PBE0-D3(BJ)//ωB97X-D3(BJ) run on gas-phase dissociation NbCl5(SMe2) → NbCl5 + Me2S (remark: not checked against measurements) finished: bond strength (BDE, 0 K) = 0.89 eV
ωB97M-V//ωB97X-D3(BJ) run on the gas-phase dissociation LaCl3(thf) → LaCl3 + THF, thf: tetrahydrofuran (remark: not checked against measurements) finished: bond strength (BDE, 0 K) = 1.38 eV
ωB97M-V//ωB97X-D3(BJ) run on gas-phase dissociation BH(iPr)2 → BH(iPr) + iPr (remark: not checked against measurements) finished: bond strength (BDE, 0 K) = 4.19 eV
ωB97M-V//ωB97X-D3(BJ) run on gas-phase dissociation AsMe2(OSiMe3) → AsMe2 + OSiMe3 (remark: not checked against measurements) finished: bond strength (BDE, 0 K) = 3.73 eV
ωB97M-V//ωB97X-D3(BJ) run on the gas-phase dissociation Cu(nacnac)(SMe2) → Cu(SMe2) + nacnac, nacnac: N,N'-dimethyl-2,4-pentanediiminato (remark: not checked against measurements) finished: bond strength (BDE, 0 K) = 3.96 eV
ωB97M-V//ωB97X-D3(BJ) run on gas-phase dissociation Se(NEt2)(OH) → Se(NEt2) + OH (remark: not checked against measurements) finished: bond strength (BDE, 0 K) = 2.56 eV
B2GP-PLYP-D3(BJ)//ωB97X-D3(BJ) run on gas-phase dissociation Sb(tBu)Cl2 → Sb(tBu)Cl + Cl (remark: not checked against measurements) finished: bond strength (BDE, 0 K) = 3.46 eV
B2GP-PLYP-D3(BJ)//ωB97X-D3(BJ) run on gas-phase dissociation LaEt2(OH) → LaEt(OH) + C2H5 (remark: not checked against measurements) finished: bond strength (BDE, 0 K) = 2.51 eV
CCSD(T)//ωB97X-D3(BJ) run on gas-phase dissociation Ag(dmae) → Ag + dmae, dmae: 2-dimethylaminoethoxo (remark: not checked against measurements) finished: bond strength (BDE, 0 K) = 2.35 eV
CCSD(T)//ωB97X-D3(BJ) run on VF4 + F channel of gas-phase VF5 dissociation (remark: not checked against measurements; some of this molecule's thresholds have a large triples correction; a structure keeps a stray imaginary mode) finished: bond strength (BDE, 0 K) = 2.70 eV
ωB97M-V//ωB97X-D3(BJ) run on gas-phase dissociation As(NH2)(NHtBu)2 → As(NHtBu)2 + NH2 (remark: not checked against measurements) finished: bond strength (BDE, 0 K) = 2.97 eV
r²SCAN-D4//ωB97X-D3(BJ) run on gas-phase dissociation SbCl3(SMe2) → SbCl2(SMe2) + Cl (remark: not checked against measurements) finished: bond strength (BDE, 0 K) = 3.45 eV
PBE0-D3(BJ)//ωB97X-D3(BJ) run on the gas-phase dissociation Pd(OH)(hfac) → Pd(hfac) + OH, hfac: hexafluoroacetylacetonato (remark: not checked against measurements) finished: bond strength (BDE, 0 K) = 2.29 eV
r²SCAN-D4//ωB97X-D3(BJ) run on the gas-phase dissociation Nb(iPr)F4 → NbF4 + iPr (remark: not checked against measurements) finished: bond strength (BDE, 0 K) = 2.09 eV
CCSD(T)//ωB97X-D3(BJ) run on Zr(GeH3)Cl3(g) dissociating to ZrCl3(g) and GeH3(g) (remark: not checked against measurements) finished: bond strength (BDE, 0 K) = 2.37 eV
CCSD(T)//ωB97X-D3(BJ) run on ZrCl3(OAc)(g) dissociating to ZrCl3(g) and OAc(g) (remark: not checked against measurements) finished: bond strength (BDE, 0 K) = 5.44 eV
r²SCAN-D4//ωB97X-D3(BJ) run on gas-phase dissociation Mo(CO)5(SMe2) → Mo(CO)4(SMe2) + CO (remark: not checked against measurements) finished: bond strength (BDE, 0 K) = 1.65 eV
r²SCAN-D4//ωB97X-D3(BJ) run on the gas-phase dissociation Hf(iPr)(NMe2)3 → Hf(iPr)(NMe2)2 + NMe2 (remark: not checked against measurements) finished: bond strength (BDE, 0 K) = 3.98 eV
CCSD(T)//ωB97X-D3(BJ) run on the gas-phase dissociation SnCl2(NEtMe) → SnCl2 + NEtMe (remark: not checked against measurements) finished: bond strength (BDE, 0 K) = 1.07 eV
B2GP-PLYP-D3(BJ)//ωB97X-D3(BJ) run on gas-phase dissociation Sc(NHMe)3 → Sc(NHMe)2 + NHMe (remark: not checked against measurements) finished: bond strength (BDE, 0 K) = 4.02 eV
r²SCAN-D4//ωB97X-D3(BJ) run on the gas-phase dissociation W(CO)4(py) → W(CO)3(py) + CO, py: pyridine (remark: not checked against measurements) finished: bond strength (BDE, 0 K) = 2.00 eV
B2GP-PLYP-D3(BJ)//ωB97X-D3(BJ) run on gas-phase dissociation YH(tBu)2 → YH(tBu) + tBu (remark: not checked against measurements) finished: bond strength (BDE, 0 K) = 2.51 eV
r²SCAN-D4//ωB97X-D3(BJ) run on the gas-phase dissociation YCl3(PMe3) → YCl3 + PMe3 (remark: not checked against measurements) finished: bond strength (BDE, 0 K) = 1.49 eV
CCSD(T)//ωB97X-D3(BJ) run on gas-phase dissociation AsH(NEtMe)2 → AsH(NEtMe) + NEtMe (remark: not checked against measurements) finished: bond strength (BDE, 0 K) = 2.36 eV